- ScTi₂N₂ in #71: DFT-PBEsol heat of formation -1.72 eV atom⁻¹
- CaMgLa₄Se₃S₃ in #10: MS-PBEl heat of formation -1.91 eV atom⁻¹
- ZrMo₃Hf₂Ta₂C₄N₄ in #12: DFT-PBEsol heat of formation -0.83 eV atom⁻¹
- Ga4SiO8 in C2/m: r2SCAN+D4 heat of formation -2.29 eV atom⁻¹
- InBi₂Se₄ in #166: r2SCAN+D4+SOC heat of formation -0.39 eV atom⁻¹
- TlInCuCl2Br2 in Cmcm: DFT-HSE06 (remark: doubtful: it includes the strain energy of another functional's geometry) heat of formation -0.69 eV atom⁻¹
- CuBiO₃ in #62: DFT-r2SCAN (remark: doubtful: it includes the strain energy of another functional's geometry) heat of formation -0.95 eV atom⁻¹
- Mg₂Ir₃Zn₃ in #38: DFT-HSE06 (remark: doubtful: it includes the strain energy of another functional's geometry) heat of formation -0.32 eV atom⁻¹